We ran r2SCAN+rVV10 on Fm-3m Pt(100) on P21/c SrNb2O6(101) (remark: this method failed a lab check: work of separation) and found that its work of separation W_sep is 1.24 J/m2. When the In(101)/BaMoO3(111) interface is calculated with r2SCAN+rVV10, the work of separation W_sep is 1.96 J/m2, the shortest interatomic distance across the interface is 2.85 angstrom and the interfacial contact potential is -0.0463 eV. When the SrSe(100)/In4Te3(010) interface is calculated with r2SCAN+rVV10, the work of separation W_sep is 0.273 J/m2, the shortest interatomic distance across the interface is 3.35 angstrom and the interface dipole barrier is -0.953 eV. When the Nb3Te(111)/Cu2CdSiS4(010) interface is calculated with r2SCAN+rVV10 (remark: this method failed a lab check: work of separation), the work of separation W_sep is 2.26 J/m2. When Cr2Mn3Ga [P4/mmm] is calculated with r²SCAN, the net magnetization is 0.8 μB per atom. When the Sr3P2O8(0001)/rhombohedral MoS2(0001) interface is calculated with r2SCAN+rVV10, the work of separation W_sep is 0.363 J/m2, the shortest interatomic distance across the interface is 3.34 angstrom and the interface dipole barrier is -0.458 eV. When Im-3m Na(110) on P63/mmc Nb2AlC(10-10), fit 4 is calculated with r2SCAN+rVV10, the work of separation W_sep is 0.949 J/m2, the shortest interatomic distance across the interface is 2.61 angstrom and the interfacial contact potential is -1.20 eV. We ran HSE06 with spin–orbit coupling on a Ge/InGaP (In fraction 0.25) heterostructure grown on GaAs(110) (remark: this method failed a lab check: barrier for electrons) and found that its CBM of In0.25Ga0.75P relative to Ge is 0.233 eV. We ran r2SCAN+rVV10 on the LaLuO3(100)/CuGaSe2(110) interface and found that its work of separation W_sep is 1.12 J/m2, its shortest interatomic distance across the interface is 1.85 angstrom and its interface dipole barrier is -0.844 eV. When the Sb(0001)/Cu(100) interface, coincidence cell 4 is calculated with r2SCAN+rVV10, the work of separation W_sep is 1.41 J/m2, the shortest interatomic distance across the interface is 2.48 angstrom and the interfacial contact potential is -0.531 eV. When P3121 IrGe4(0001) on C2/m NbTe2(20-1) is calculated with r2SCAN+rVV10, the work of separation W_sep is 0.966 J/m2, the shortest interatomic distance across the interface is 2.58 angstrom and the interfacial contact potential is -0.414 eV. We ran r2SCAN+rVV10 with HSE06 band edges on the AgSbF6(100)/NaF(100) heterojunction and found that its VBM of AgSbF6 relative to NaF is 0.380 eV and its CBM of AgSbF6 relative to NaF is -5.12 eV. When the AgYTe2(001)/RbBr(100) heterojunction is calculated with r2SCAN+rVV10 with HSE06 band edges, the VBM of AgYTe2 relative to RbBr is 2.56 eV and the CBM of AgYTe2 relative to RbBr is -1.37 eV. We ran r²SCAN on Fe7Al [I4/mmm] and found that its atomic volume is 12 Å³ per atom. We ran r2SCAN+rVV10 on the Cu2ZnSiS4(010)/Cu2CdSiTe4(103) interface and found that its work of separation W_sep is 0.292 J/m2, its shortest interatomic distance across the interface is 2.29 angstrom and its interface dipole barrier is -0.143 eV. When P-3m1 Ta2C(10-10) on Pmc21 AlGaN2(010) [wurtzite (10-10)] is calculated with r2SCAN+rVV10 (remark: this method failed a lab check: work of separation), the work of separation W_sep is 4.67 J/m2.